{"compound": "[In(C7H3NO4)(H2O)4]⁺(aq)", "system": "pentagonal bipyramidal, singlet, ligand bound by 2 carboxyl O and 1 ring N; ligand, in any protonation state: dipicolinate", "method": "B3LYP-D4/C-PCM with no outer waters", "largest harmonic vibrational wave number ν̃ [cm-1]": 3805}
{"compound": "Cu-doped Σ9 (221)[1-10] symmetric tilt grain boundary of fcc Rh", "system": "area per solute atom of 0.87 nm²", "method": "GGA-PBEsol", "remark": "the same calculation in r2SCAN missed its lab check", "solute segregation energy to the lowest-energy site from a substitutional site in bulk Rh (negative if bound) [eV]": -0.13}
{"compound": "gaseous Lu(OH)3", "system": "name: trihydroxolutetium", "method": "r2SCAN-D4//ωB97X-D3(BJ)", "remark": "not checked against measurements", "vertical ionisation energy (VIE) [eV]": 9.41, "adiabatic ionization energy (AIE) [eV]": 9.38, "EA (vertical) [eV]": 0.31, "EA_ad [eV]": 0.57, "negative-ion vertical detachment energy [eV]": 0.73}
{"compound": "[WO2(OH)2(H2O)2](aq) + C6H6O2 ⇌ [WO(C6H4O2)(OH)2(H2O)](aq) + 2 H2O", "system": "ligand, in any protonation state: catecholate", "method": "ωB97M-V/SMD//B3LYP-D4 with 12 explicit outer waters plus a DLPNO-CCSD(T) correction found without them", "remark": "not checked against measurements, and ωB97M-V/SMD's mean absolute error on binding constants is 1.8 log units", "logarithm of the equilibrium constant (log_10 K) at 25 °C": 2.2}
{"compound": "4-atom iridium nucleus on α-cristobalite SiO2(101) bearing 4.9 single (non-geminal) silanols per nm²", "system": "no reaction with the surface", "method": "rev-vdW-DF2", "remark": "the same calculation in r2SCAN+rVV10 missed its lab check; may include a change of the surface itself; rests on an intact structure that is metastable against reacting with the surface; the flat form isn't level", "energy of the heaped or upright form less the flat-lying form [eV]": -0.23}
{"compound": "first intermediate in the aqueous cleavage of the Si-C bond of Si(OH)3-C(SiH3)3 (a cluster model of SiC or SiCO) by HF", "system": "3 further explicit waters, etchant at 1 mol/L, associative path; at this point: adduct", "method": "ωB97M-V/SMD//B3LYP-D4", "Wiberg bond index of the Si–C bond to the leaving group": 0.67, "central Si atomic charge (IAO) [e]": 1.82, "IAO partial charge of the leaving carbon atom [e]": -1.45, "new-bond Si–F Wiberg index": 0.45}
{"compound": "anatase TiO2 with 2 Ti replaced by Ge in a supercell of 8 formula units", "system": "quasi-random site occupation (one cell), zero-stress geometry", "method": "r2SCAN+rVV10", "remark": "this method missed its lab check; these methods wrongly put other TiO2 phases below rutile", "E_rel (rutile reference) [meV per formula unit]": 36.9}
{"compound": "aqueous conversion of [Ta(NH2O)(OH)4(H2O)] (distorted pentagonal bipyramidal, singlet, ligand bound by 1 O on N and 1 amine N) to [Ta(NH2OH)(OH)5] (octahedral, singlet, ligand bound by 1 O on N, protonated at amine N)", "system": "balanced by liquid water; ligand, in any protonation state: hydroxylamine", "method": "PBE0-D3(BJ)/SMD//B3LYP-D4 with no outer waters", "remark": "not checked against measurements", "Gibbs energy change under standard-state conditions at 25 °C [kJ/mol]": 11.6}
{"compound": "Cl at the asymmetric 35.4° grain boundary (1 -4 1)/(-11 -4 5) (Σ27) in L12 Al3Sc", "system": "lowest arrangement found, 1.88 solute atoms per nm²", "method": "RPBE", "remark": "not checked against measurements; the solute changed the boundary's structure; a lower structure may exist", "total segregation energy divided by the number of solute atoms (from the most stable site in bulk Al3Sc, negative if bound) [eV]": -4.21}
{"compound": "polar orthorhombic (Pca21) HfO2 with Ca on 3.12% of the cation sites and compensating vacancies on 1.56% of the O sites", "system": "in-plane lattice fixed to the polar phase's (001) plane at +2% biaxial strain, most stable orientation of this phase, one Hf31CaO63 special quasirandom structure", "method": "r2SCAN+rVV10", "mean net Bader charge of Ca [e]": 1.58, "mean net Bader charge of Hf [e]": 2.73, "mean net Bader charge of O [e]": -1.37}
{"compound": "monoclinic gallium(III) oxide", "system": "N atom occupying an O lattice site neighboring a Ga vacancy defect, charge +4, at a 4-fold site of Ga and a 4-fold site of O, C1 but nearly Cs symmetry, local vibrational mode: the highest of 3, mainly a stretch of O-N", "method": "RPBE at r2SCAN's lattice", "remark": "its lab check passed, but had no case like this", "mode frequency (harmonic) [cm-1]": 1382}
{"compound": "MeOH adsorbed on Si0.5Ge0.5(100)-(2×1), with one H on each dimer atom", "system": "associative (non-dissociative) adsorption at 0.82 nm⁻²", "method": "r2SCAN+rVV10", "remark": "not checked against measurements; one random arrangement of the alloy", "adsorption energy E_ads (negative = exothermic) [eV]": -0.31}
{"compound": "Li13Sn5", "space_group": "P-3m1", "system": "r2SCAN structure", "method": "HSE06 + Boltzmann transport with a constant mean free path", "remark": "the same calculation in r2SCAN missed its lab check; so anisotropic that a polycrystal's value can lie far from the mean", "normal Hall coefficient at 295 K (low field along a, negative for n-type conduction) [×10⁻¹⁰ m³/C]": 5.01, "low-field ordinary RH (295 K, H ∥ c) [×10⁻¹⁰ m³/C]": 2.52, "directional mean of the ordinary Hall coefficient for ωcτ ≪ 1 at 295 K (RH < 0 for electrons) [×10⁻¹⁰ m³/C]": 4.18}
{"compound": "molybdenite (molybdenum disulphide)", "space_group": "#194", "system": "N atom occupying a S lattice site", "method": "r2SCAN+rVV10 with HSE06 band edges", "remark": "may be too deep; only probably shallow; this method missed its lab check", "ε(0/-) − Ev [eV]": 0.14, "Ec − ε(0/-) [eV]": 1.33}
{"compound": "wurtzite Ga0.75Sc0.25N with Y on 8.33% of the cation sites", "system": "stress-free, one quasi-random Ga32Sc12Y4N48 cell", "method": "r²SCAN", "remark": "not checked against measurements", "longitudinal wave velocity along the c axis at constant electric displacement [km/s]": 6.94}
{"compound": "isolated Sc⁰–Fe⁰ atom pair", "system": "lowest electronic state found, classical scattering, repulsive part of the potential, Fe projectile on a stationary Sc target, lab-frame energy", "method": "scalar-relativistic r2SCAN", "remark": "not checked against measurements", "nuclear stopping cross-section Sn(E) at E = 224 eV [eV Å²]": 313, "nuclear stopping cross-section Sn(E) at E = 673 eV [eV Å²]": 590, "nuclear stopping cross-section Sn(E) at E = 2242 eV [eV Å²]": 1090, "nuclear stopping cross-section Sn(E) at E = 6727 eV [eV Å²]": 1610}